Simulation summary

LDA predicts that single layer Sn2STe of SnS type (upper: Sn and S, lower: Sn and Te) (geometry optimization started from a polar phase) (remark: not checked against measurements) has a mean effective charge of a metal cation over its polar off-centre shift of 4.9 e.